DFT-PBEsol run on ordered Cd0.5Zn0.5Te, slab model of the (11-20) surface, ~9 Å slab cut parallel to {110} of the cubic parent structure, with Se occupying the outermost Te sites finished: nearest-neighbor distance averaged over all atoms = 2.564 angstrom, z_max − z_min of the atomic positions = 6.973 angstrom, first-neighbor distance from a substitutional site to the film's host atoms = 2.403 angstrom
DFT-PBEsol run on tetragonal IrO2 [P42/mnm], (001) surface plane, slab thickness = 7.9 Å finished: nearest-neighbor distance averaged over all atoms = 1.924 angstrom, slab thickness d between the centres of the outermost atoms = 6.347 angstrom, minimum atomic pair distance r_min = 1.891 angstrom